r²SCAN+rVV10//rev-vdW-DF2 run on Al(CH3)3 on Al/Sc-terminated Al3Sc(111) with preadsorbed acac (2.5 nm⁻²), 2.03 nm² cell, acac: acetylacetonate (remark: the same calculation in rev-vdW-DF2 missed its lab check on clean surfaces; the layer rearranges into a higher form than its reference, and a lower one may exist) finished: adsorbate binding energy (negative = attractive) = -0.90 eV
rev-vdW-DF2//r²SCAN+rVV10 run on AlMe2Cl adsorbed on fluorinated MgO(111), with 13.1 bridging F per nm², coverage 1.09 per nm², intact (remark: not checked against measurements) finished: adsorption energy with respect to 1/2 (AlMe2Cl)2(g) = 0.29 eV